DFT results

formula, system, method, remark, result, measured
L12 FePt3, biaxially strained by -1.6% in the (001) plane, SCAN+rVV10, not the ground state, electronic density of states near the Fermi level (within about 0.2 eV) 0.809 states/eV per atom; ⟨vF⟩ 4.216 10⁵ m/s; near-EF spin polarization -20.56 %; largest local magnetic moment (spin contribution) 3.488 μ_B; energy difference ΔE with respect to the unstrained lattice 9.024 meV per atom; direction-averaged in-plane stress σip (positive for tension) -6.109 GPa, unstrained FePt3 (Pm-3m): ordered moment 3.3 μB (for Fe)
rutile NbO2, -, r²SCAN, -, electronic density of states near the Fermi level (within about 0.2 eV) 0.467 states/eV per atom, -